Simulation summary

Task: estimate the r²SCAN+rVV10 result for an MFM capacitor at 0 V (ferroelectric: tetragonal P4mm BaTiO$_3$ (001), both electrodes: Pt (001)) (17 cation planes thick, ending in TiO2, fcc Pt strained to fit the film, abrupt single-domain model, with Nb in place of all the outermost cations at its top interface, polarized toward the top interface, at the interface that the polarization points toward) (remark: not checked against measurements).
Answer: Nb(film)–Pt(electrode) contacts per unit interface area 6.4 per nm², min. contact length (film Nb to electrode Pt) 2.41 Å and ⟨d⟩ of Nb(film)–Pt(electrode) contacts 2.41 Å